Computed values

## LiSi$_2$P$_3$ in Cmc2$_1$, (010) facet
DFT (r2SCAN) results
surface energy: 0.67 J/m²

## MoBrCl$_3$ in C2/m
r2SCAN+D4 results
bulk modulus: 19 GPa